Computed values

Meep, on r2SCAN run on Ta2Os3IrZn2 (space group Pn-3m), gap: HSE06, wavelength: 405, period: 100, width: 30, height: 150 finished: wire-grid polarizer extinction ratio at 405 nm = 53.3 dB, WGP transmittance at 405 nm = 60 %